Simulation summary

1T-VS2 (space group P-3m1), on the lattice of VSe2
functional: PBE+D3(BJ)
net moment: 0.2 μB per atom